a hydrogen-like model (on r2SCAN's band mass) run on Rb3AlO3 (C2/m), F on O's site (remark: a hydrogen-like estimate) finished: impurity donor depth below the bottom of the conduction band with the HSE06 hybrid functional = 0.07 eV, HSE06-calculated depth ΔE of the deepest defect level from the closer of E_c and E_v = 0.07 eV
the study of a defect in HSE06 (with r2SCAN's lattice and size correction) run on calcite-type gallium orthoborate (R-3c), F on the O site finished: impurity donor depth below the bottom of the conduction band with the HSE06 hybrid functional = 0.33 eV, defect acceptor charge transition level (CTL) relative to E_V from the HSE06 hybrid functional = 5.92 eV, HSE06-calculated depth ΔE of the deepest defect level from the closer of E_c and E_v = 0.33 eV
a hydrogen-like model (on r2SCAN's band mass) run on MgZnO2 (Fd-3m), F on the O site (remark: a hydrogen-like estimate) finished: impurity donor depth below the bottom of the conduction band with the HSE06 hybrid functional = 0.02 eV, HSE06-calculated depth ΔE of the deepest defect level from the closer of E_c and E_v = 0.02 eV
the study of a defect in HSE06 (with r2SCAN's lattice and size correction) run on Bi2Ge3O9 (P63/m), F on the O site finished: impurity donor depth below the bottom of the conduction band with the HSE06 hybrid functional = 1.53 eV, defect acceptor charge transition level (CTL) relative to E_V from the HSE06 hybrid functional = 3.11 eV, HSE06-calculated depth ΔE of the deepest defect level from the closer of E_c and E_v = 1.53 eV
the study of a defect in HSE06 (with r2SCAN+rVV10's lattice and size correction) run on K2MgP2S6 (P21/c), Cl on the S site finished: impurity donor depth below the bottom of the conduction band with the HSE06 hybrid functional = 2.52 eV, defect acceptor charge transition level (CTL) relative to E_V from the HSE06 hybrid functional = 1.76 eV, HSE06-calculated depth ΔE of the deepest defect level from the closer of E_c and E_v = 1.76 eV
a hydrogen-like model (on r2SCAN's band mass) run on LiAlO2 (lithium aluminium oxide) (Pna21), Mg on the Li site (remark: a hydrogen-like estimate) finished: impurity donor depth below the bottom of the conduction band with the HSE06 hybrid functional = 0.19 eV, HSE06-calculated depth ΔE of the deepest defect level from the closer of E_c and E_v = 0.19 eV
the study of a defect in HSE06 (with r2SCAN's lattice and size correction) run on Na3BiO3 (I-43m), F on the O site finished: impurity donor depth below the bottom of the conduction band with the HSE06 hybrid functional = 1.98 eV, defect acceptor charge transition level (CTL) relative to E_V from the HSE06 hybrid functional = 3.06 eV, HSE06-calculated depth ΔE of the deepest defect level from the closer of E_c and E_v = 1.98 eV